formula  case  functional  remark  result
hydroxylated α-quartz SiO2(0001) with 9.7 geminal silanols per nm²  etch step (*O)2SiF(OH) + HF(g) + NH3(g) → (*O)SiF2(OH) + *OH + NH3(g) (HF breaking the Si-O back bond, with NH3 as the proton's relay), 1.44 nm² slab cell  rev-vdW-DF2//r2SCAN+rVV10  r2SCAN+rVV10 missed its lab check on barriers  activation barrier (from the adsorbed state) 1.32 eV; transition-state energy (relative to the separated reactants) -0.05 eV; reverse barrier (from an intermediate) 0.55 eV; overall barrier (largest rise from any state to a later one, desorption included) 1.32 eV
β-Si3N4(0001) with surface densities of 6.0 NH2/nm² and 6.0 NH/nm²  etch step (*N)2(*NH)SiF + HCl(g) → (*N)(*NH)SiClF + *NH (HCl breaking the Si-N back bond (to *N)), 1.50 nm² slab cell  RPBE//r2SCAN+rVV10  r2SCAN+rVV10 missed its lab check on barriers; a higher saddle may lie on the way; the saddle covers only a later part of the step  activation barrier (from the adsorbed state) 2.60 eV; transition-state energy (relative to the separated reactants) 2.08 eV
Ge(001)-(2×1)-H surface  reaction CH3(g) + H* → CH4(g) (abstraction by a radical) at a surface Ge atom, in-plane supercell area 2.56 nm²  HSE06-D3(BJ)//r2SCAN+rVV10 with a ωB97M-V cluster correction  r2SCAN+rVV10 missed its lab check on barriers  activation barrier (from the adsorbed state) 0.12 eV; transition-state energy (relative to the separated reactants) -0.05 eV; reverse barrier (from the adsorbed products) 1.72 eV; overall barrier (largest rise from any state to a later one, desorption included) 0.15 eV
Cl-terminated Si(111)  reaction SiH4(g) + Cl* → SiH3* + HCl(g) (exchange with a surface group; the two bonds swap partners) at a surface Si atom, A_cell = 1.15 nm²  rev-vdW-DF2//r2SCAN+rVV10  not checked against measurements; a lower path may exist  activation barrier (from the adsorbed state) 3.83 eV; transition-state energy (relative to the separated reactants) 3.68 eV; reverse barrier (from the adsorbed products) 3.28 eV; overall barrier (largest rise from any state to a later one, desorption included) 3.83 eV